Simulation summary

With r2SCAN on r2SCAN+rVV10 geometries, we obtain for reacted Ti(NEtMe)4 (turned into C12H33N4Ti (with H from the slab, on O)) on (101) surface of α-cristobalite SiO<sub>2</sub> with a single-silanol density of 4.9 nm⁻² (adsorbed at an areal density of 0.61/nm²) (remark: other products may be lower) a ΔE<sub>vac</sub> relative to the adsorbate-free surface of -0.71 eV. With HSE06 on r2SCAN geometries, we obtain for a Ga atom (neighbours O at 1.83, 1.83 and 1.85 Å; nearest metal Zn at 3.03 Å; 1.85 Å from the defect) with the most spin in its sphere at an O vacancy (charge +1; the missing O was bonded to 1 In, 1 Ga and 1 Zn; nearest metals Ga at 1.9 Å, Zn at 2.3 Å, In at 2.5 Å, Zn at 3.2 Å and In at 3.4 Å) in a-InGaZnO<sub>4</sub> (remark: a learned potential made the glass; it may ionize in a larger cell; this form is never the stable one in HSE06) a s-channel spin population in the atom's projector augmented-wave sphere of 0.100 electrons, a p-orbital spin population in the atom's PAW sphere of 0.098 electrons and a d-projected spin population within the atomic PAW sphere of 0.008 electrons.